Computed values

a-InGaZnO4 cooled at a rate of 270 × 10¹² K/s, In atom (with a share of the trapped electrons; neighbours O at 2.14, 2.24, 2.25 and 2.48 Å; nearest metal In at 2.86 Å; 1.78 Å from the defect) at an O vacancy holding one H (charge -1; as H on metal; the missing O was bonded to 2 In and 1 Ga; nearest metals In at 1.8 Å, Ga at 2.1 Å, In at 2.4 Å, In at 3.5 Å and Ga at 3.5 Å) by HSE06 ΔSCF on r2SCAN geometries (remark: not checked against measurements; a learned potential made the glass; it may ionize in a larger cell; metals trap two of the electrons, and in HSE06 such forms are almost never as stable as charge +1; without the cell's charged background, about 0.2 eV higher per unit of positive charge) => In 3d XPS binding energy shift vs. the mean over In atoms in the defect-free film -0.71 eV
a-InGaZnO (In:Ga:Zn = 10:1:1), In atom (with a share of the trapped electrons; neighbours O at 2.16, 2.18 and 2.22 Å; nearest metal In at 2.90 Å; 2.62 Å from the defect) at interstitial H (charge -1; as a hydroxyl; nearest metals In at 2.4 Å, In at 2.5 Å, In at 2.5 Å, In at 2.6 Å and In at 3.1 Å) by LAK ΔSCF on r2SCAN geometries (remark: not checked against measurements; a learned potential made the glass; it may ionize in a larger cell; metals trap two of the electrons, and in HSE06 such forms are almost never as stable as charge +1; includes a lasting rearrangement of the glass; without the cell's charged background, about 0.2 eV higher per unit of positive charge) => In 3d XPS binding energy shift vs. the mean over In atoms in the defect-free film -0.49 eV